DFT results

α-cristobalite SiO2(101) with 4.9 single silanols per nm², reaction O-WCl4* + Si2H6 → O-WHCl3* + SiH2(SiH3)Cl (ligand swap with a co-reactant; following O-H* + WCl5 → O-WCl4* + HCl; the grafted W is bonded to one O and one OH of the surface), 1.63 nm² cell by r2SCAN+rVV10 (remark: not checked against measurements; the reference surface relaxed to a lower form) -> surface reaction barrier from the adsorbed reactant, E_act 0.93 eV, ΔETS with reactants at infinite separation as reference 0.57 eV, Eb,rev referenced to the adsorbed products 0.72 eV, energetic span δE, max(Ej − Ei) with state j after state i, desorption included 0.93 eV